Within DFT (PBEsol), ScF$_{3}$ [Pm$\bar{3}$m, No. 221] (remark: doubtful) is found to have a hole mass (harmonic mean over directions) of 3.358 m_e.

BeZnSeTe [P3m1, No. 156] was studied in DFT (PBE), where its hole mass (harmonic mean over directions) equals 0.296 m_e.

Zn$_{2}$InAl$_{3}$O$_{8}$ [Cm, No. 8] was studied in DFT (PBEsol) (remark: doubtful), where its hole mass (harmonic mean over directions) equals 1.895 m_e.

SnSi$_{4}$C$_{5}$ [R3m, No. 160] (under uniaxial strain of -0.8% in the [0001] direction) was studied in DFT (PBE), where its hole mass (harmonic mean over directions) equals 0.620 m_e, its energy relative to the unstrained cell equals 1.123 meV/atom and its uniaxial stress, positive in tension equals -3.789 GPa.

WMoO$_{6}$ [P2$_{1}$/m, No. 11] (-2.4% strain along [010], no Poisson relaxation) was studied in rev-vdW-DF2, where its hole mass (harmonic mean over directions) equals 1.716 m_e, its energy relative to the unstrained cell equals 7.209 meV/atom and its uniaxial stress, positive in tension equals -7.082 GPa.

Within r²SCAN+D3(BJ), Mo$_{4}$S$_{4}$SeTe$_{3}$ [Pm, No. 6] is found to have a hole mass (harmonic mean over directions) of 1.178 m_e.

Cs$_{3}$BiSbBr$_{9}$ [P3m1, No. 156] (+2.4% strain along [1$\bar{1}$00], no Poisson relaxation) was studied in DFT (PBE), where its hole mass (harmonic mean over directions) equals 1.398 m_e, its energy relative to the unstrained cell equals 0.791 meV/atom and its uniaxial stress, positive in tension equals 0.289 GPa.

Sc$_{2}$InGaSe$_{6}$ [R3, No. 146] (+2% (0001) biaxial strain, out-of-plane dimension fixed) was studied in DFT (PBEsol) (remark: doubtful: the gap is so narrow that the bands may be inverted), where its hole mass (harmonic mean over directions) equals 0.644 m_e.

Ge$_{3}$Si$_{3}$N$_{8}$ [P$\bar{6}$, No. 174] (-2.25% (0001) biaxial strain, out-of-plane dimension fixed) was studied in DFT (PBE), where its hole mass (harmonic mean over directions) equals 1.533 m_e.

GaAl$_{2}$P$_{3}$ [I$\bar{4}$m2, No. 119] (in the unit cell of GaAl$_{2}$As$_{3}$) was studied in DFT (PBEsol), where its hole mass (harmonic mean over directions) equals 0.251 m_e, its shear modulus (Hill average) equals 44.20 GPa, its Young's modulus (Hill average) equals 102.5 GPa, its elastic constant C11 equals 115.0 GPa and its elastic constant C12 equals 7.60 GPa.

Si$_{2}$GeO$_{6}$ [C2, No. 5] was studied in DFT (r2SCAN) (remark: doubtful), where its hole mass (harmonic mean over directions) equals 3.445 m_e.

HfZr$_{3}$O$_{8}$ [Amm2, No. 38] (at a pressure of 10 GPa) was studied in DFT (PBE) (remark: doubtful), where its hole mass (harmonic mean over directions) equals 1.188 m_e.

Zn$_{2}$Ga$_{3}$AlO$_{8}$ [R$\bar{3}$m, No. 166] (biaxially strained by +0.75% in the (0001) plane) was studied in DFT (PBEsol) (remark: doubtful), where its hole mass (harmonic mean over directions) equals 2.005 m_e.

Within DFT (PBEsol), Ba$_{3}$In$_{2}$O$_{3}$Se$_{3}$ [Imm2, No. 44] (in the unit cell of Ba$_{3}$In$_{2}$O$_{3}$S$_{3}$) (remark: doubtful) is found to have a hole mass (harmonic mean over directions) of 0.544 m_e.

Within r²SCAN+rVV10, ZrCl$_{4}$ [P2/c, No. 13] (remark: doubtful) is found to have a hole mass (harmonic mean over directions) of 1.844 m_e.

Ga$_{5}$AlN$_{6}$ [R3, No. 146] (biaxially strained by -1.6% in the (0001) plane) was studied in DFT (LDA), where its hole mass (harmonic mean over directions) equals 0.518 m_e.

Al3GaS6 [R3] was studied in DFT (LDA), where its hole mass (harmonic mean over directions) equals 0.644 m_e.

Within r²SCAN+D3(BJ), Sb$_{2}$O$_{3}$ [Fd$\bar{3}$m, No. 227] (biaxially strained by +0.5% in the (001) plane) (remark: doubtful) is found to have a hole mass (harmonic mean over directions) of 2.078 m_e.

Ba$_{2}$AlTaO$_{6}$ [P4/mmm, No. 123] (biaxially strained by -1% in the (001) plane) was studied in RPBE (remark: doubtful), where its hole mass (harmonic mean over directions) equals 1.359 m_e.

CsCl-type CsI (at a pressure of 2 GPa) was studied in PBEsol+D3(BJ) (remark: doubtful), where its hole mass (harmonic mean over directions) equals 0.649 m_e.

A sheet of CdMnCl$_{4}$ was studied in PBE+U (remark: doubtful), where its hole mass (harmonic mean over directions) equals 1.108 m_e.

In$_{2}$GaAlO$_{6}$ [Cm, No. 8] (biaxially strained by +4.5% in the (001) plane) was studied in DFT (PBEsol) (remark: doubtful), where its hole mass (harmonic mean over directions) equals 2.696 m_e.

Within DFT (PBE), Zn2SnGeN4 [Pc] (-0.75% uniaxial strain along [001]) (remark: doubtful: the differences between the cells may be largely numerical noise or rounding) is found to have a hole mass (harmonic mean over directions) of 0.274 m_e.

Within WC, Zn5Se2Te3 [Cm] is found to have a hole mass (harmonic mean over directions) of 0.204 m_e.

Within DFT (PBE), orthorhombic tridymite (SiO$_{2}$) [C222$_{1}$, No. 20] (remark: doubtful) is found to have a hole mass (harmonic mean over directions) of 2.362 m_e.

RuFe3C4 [R3] (-0.75% biaxial strain in the (11-20) plane) was studied in AM05 (remark: doubtful: the gap is so narrow that the bands may be inverted), where its hole mass (harmonic mean over directions) equals 1.853 m_e.

Within DFT (r2SCAN), GeSiO$_{4}$ [I$\bar{4}$, No. 82] (remark: doubtful) is found to have a hole mass (harmonic mean over directions) of 4.844 m_e.

Within DFT (PBEsol), Bi$_{2}$ZrWO$_{8}$ [C2, No. 5] (biaxially strained by +1.2% in the (010) plane) is found to have a hole mass (harmonic mean over directions) of 0.734 m_e, an energy relative to the unstrained cell of 2.962 meV/atom and a mean in-plane stress, positive in tension of 3.213 GPa.

Within DFT (r2SCAN), HfTiV2O8 [Cm] (remark: doubtful) is found to have a hole mass (harmonic mean over directions) of 5.036 m_e.

SrMgS$_{2}$ [R$\bar{3}$m, No. 166] was studied in DFT (PBE), where its hole mass (harmonic mean over directions) equals 0.477 m_e, its shear modulus (Hill average) equals 33.05 GPa, its Young's modulus (Hill average) equals 83.57 GPa, its elastic constant C11 equals 98.02 GPa and its elastic constant C12 equals 40.80 GPa.

Within PW91, a sheet of W2Se3S is found to have a hole mass (harmonic mean over directions) of 0.439 m_e.

LiAgF$_{2}$ [R$\bar{3}$m, No. 166] (under uniaxial strain of -3% in the [1$\bar{1}$00] direction) was studied in PBE+D3(BJ), where its hole mass (harmonic mean over directions) equals 1.138 m_e.